First-principles data

monoclinic IrAsTe<sub>4</sub> (space group P2/m) by r2SCAN+rVV10 → ε<sub>1</sub> at 633 nm 9.7, imaginary part of the relative permittivity at 633 nm 30
monoclinic Na<sub>3</sub>LaU<sub>2</sub>Te<sub>6</sub> (space group C2/m) by r2SCAN+rVV10 → mean Bader atomic volume of sodium 10.2 Å3, mean Bader atomic volume of lanthanum 23.6 Å3, mean Bader atomic volume of uranium 24.6 Å3, mean Bader atomic volume of tellurium 49.5 Å3
monoclinic C<sub>13</sub>H<sub>14</sub>O<sub>7</sub> (space group C2/c) by r²SCAN → band gap E<sub>g</sub> neglecting spin-orbit coupling (r2SCAN) 2.73 eV
MgVRuIr (space group F-43m) by r²SCAN → DOS at the Fermi level (SOC included) 0.09 per eV per atom, cohesive energy E<sub>c</sub> including the spin-orbit interaction 5.16 eV atom⁻¹
orthorhombic CdZnTeSe (space group I2<sub>1</sub>2<sub>1</sub>2<sub>1</sub>) by r2SCAN with spin–orbit coupling → valence-band Δ<sub>SO</sub> 0.64 eV, hole-band spin splitting 0.00 meV, SOC-induced conduction-band spin splitting 0.00 meV
monoclinic RaNb<sub>2</sub>O<sub>6</sub> (space group P2<sub>1</sub>/c) by r²SCAN → electron occupation of the 4d subshell per niobium atom 2.5, occupied Nb 4d band centre relative to the VBM -3.54 eV, electron occupation of the 2p subshell per oxygen atom 4.9, occupied O 2p band centre relative to the VBM -2.20 eV
monoclinic CuCd<sub>3</sub>Cl<sub>8</sub> (space group C2/m) by r2SCAN+rVV10 → calculated minimum direct band gap 0.53 eV
cubic BaSi<sub>2</sub>S<sub>5</sub> (space group Fd-3m) by r2SCAN with spin–orbit coupling → hole-band spin splitting 0.00 meV, valence-band spin-splitting coefficient α 0.00 eV Å, SOC-induced conduction-band spin splitting 0.00 meV, spin-splitting parameter α of the conduction band 0.00 eV Å
triclinic BaAgF<sub>6</sub> (space group P-1) by r²SCAN → modulus of rigidity (G) 22.0 GPa, modulus of elasticity 56.2 GPa, Poisson's ratio 0.28, ρ 5.17 g cm⁻³, bulk modulus B 40.9 GPa, elastic anisotropy index Aᵁ 1.4
orthorhombic RbTlSnS<sub>3</sub> (space group Cmcm) by HSE → calculated minimum direct band gap 2.24 eV, calculated electronic band gap E<sub>g</sub> with SOC included 2.05 eV, calculated smallest same-k valence-to-conduction gap with SOC 2.23 eV
TiZn<sub>2</sub> Laves phase by r²SCAN → CIELAB lightness L* 78, a* value 0.00, CIELAB b* (+ yellow, − blue) 4, CIELAB chroma C* 4
Rh4Pt4Sb (space group I4/mmm) by r²SCAN → mean interband ε″ (800–2500 nm) 59
ScIr6Al5 (space group Immm) by r²SCAN → imaginary part of the dielectric constant due to interband transitions at 0.5 eV 38, imaginary part of the dielectric constant due to interband transitions at 0.75 eV 42, imaginary part of the dielectric constant due to interband transitions at 1 eV 29, imaginary part of the dielectric constant due to interband transitions at 1.25 eV 23, imaginary part of the dielectric constant due to interband transitions at 1.5 eV 18, imaginary part of the dielectric constant due to interband transitions at 2 eV 15
trigonal La<sub>3</sub>Cu<sub>2</sub>Zn<sub>2</sub>P<sub>4</sub> (space group P-3m1) by r²SCAN → minimum Cu–P interatomic distance 2.33 Å, minimum Zn–P interatomic distance 2.41 Å, minimum La–P interatomic distance 3.05 Å, minimum La–Cu interatomic distance 3.14 Å
tetragonal ErTiSi (space group P4/nmm) by r²SCAN → E<sub>f</sub> -0.7 eV atom⁻¹
Zr2Ti4Zn3N3 (space group C2/c) by r²SCAN → mean net atomic charge of Zr from Bader analysis 1.50 e, mean net atomic charge of Ti from Bader analysis 1.42 e, mean net atomic charge of Zn from Bader analysis -1.00 e, mean net atomic charge of N from Bader analysis -1.90 e
ScCu2Zn2 (space group P21/m) by r²SCAN → Sc 3d PDOS at E<sub>F</sub> (states/eV/Sc atom) 0.73, Cu 3d PDOS at E<sub>F</sub> (states/eV/Cu atom) 0.065, Zn 3d PDOS at E<sub>F</sub> (states/eV/Zn atom) 0.006
Ca11Si4O18S (space group I4/mmm) by r²SCAN → mean Bader atomic volume of calcium 12.3 Å3, mean Bader atomic volume of silicon 2.8 Å3, mean Bader atomic volume of oxygen 16.5 Å3, mean Bader atomic volume of sulfur 35.8 Å3
hexagonal Cs<sub>3</sub>V<sub>2</sub>Cl<sub>9</sub> (space group P6<sub>3</sub>/mmc) by r2SCAN+U+rVV10 → hole effective mass in the ab plane 7.3 mₑ
Hf15In4Al (space group P4/mmm) by r²SCAN → dip position in the reflection spectrum 720 nm, reflectivity at the bottom of the spectral dip 58 %
orthorhombic Tl<sub>2</sub>PbCu(NO<sub>2</sub>)<sub>6</sub> (space group Fmmm) by r²SCAN → C<sub>11</sub> 74.5 GPa, C<sub>12</sub> 25.8 GPa, C<sub>13</sub> 17.0 GPa, C<sub>22</sub> 72.5 GPa, C<sub>23</sub> 17.1 GPa, C<sub>33</sub> 61.4 GPa
Ti2TaRh (space group P4/mmm) by r²SCAN → reflectivity (450 nm) 47 %, reflectivity (550 nm) 54 %, reflectivity (633 nm) 59 %, reflectivity (650 nm) 59 %
orthorhombic Ca<sub>6</sub>Si<sub>2</sub>Bi (space group Immm) by r²SCAN → unscreened free-electron (Drude) plasma energy 0.95 eV, position of the lowest plasmon resonance 11.86 eV, solar absorptivity of the opaque material 58 %, light transmittance τ<sub>v</sub> of a 10 nm layer 32 %, width of the photon-energy range with hyperbolic dispersion 0.00 eV, mean interband ε″ (800–2500 nm) 10
hexagonal Zr<sub>4</sub>InC<sub>2</sub>Sb (space group P-6m2) by r²SCAN → modulus of rigidity (G) 74.0 GPa, modulus of elasticity 187 GPa, Poisson's ratio 0.26, ρ 7.13 g cm⁻³, bulk modulus B 132 GPa, elastic anisotropy index Aᵁ 0.13